DFT results

[HSE12s] RbCrVCl₆ (No. 149), (112̄0) facet, slab thickness = 6.2 Å: ionization energy = 7.2 eV
[r2SCAN meta-GGA] Mg2Si3O8 (C2/m), (110) surface, 4.7 Å film: ionization energy = 8.1 eV
[GGA-PBEsol] cadmium dibromide (CdBr₂), Cd-site Tl in a sheet, 1 in every 12 substituted: ionization energy = 6.0 eV
[revTPSS] K₂HfH₆ (No. 189), (101̄0) facet, slab thickness = 21.7 Å: ionization energy = 4.2 eV
[rVV10] InGa₃TeSe₃ (No. 8), two-dimensional structure, 1-layer slab (remark: doubtful): ionization energy = 5.5 eV
[HSE06 hybrid DFT] silver(I) selenate (Ag₂SeO₄) (No. 70), (0 0 1) facet, slab thickness = 9.4 Å: ionization energy = 7.5 eV
[MS-PBEl] GeSi6C (R3m), (11-20) surface, 3.7 Å film: ionization energy = 5.0 eV
[HSE06 hybrid DFT] AuTlBr4 (C2/m), sheet, 2 layers: ionization energy = 7.3 eV
[HISS] RbZnInAs2 (C2/m), (100) surface, 6.7 Å film: ionization energy = 4.0 eV
[GGA-PBEsol] BaZnP (No. 12), (1 0 0) facet, slab thickness = 11.4 Å: ionization energy = 3.2 eV
[GGA-PBEsol] VTeSe₄, two-dimensional structure: ionization energy = 5.0 eV
[HSE06 hybrid DFT] barium magnesium tetrafluoride (BaMgF₄), (010) thin film, ca. 7 Å thick, outermost fluorine exchanged for chlorine: ionization energy = 7.0 eV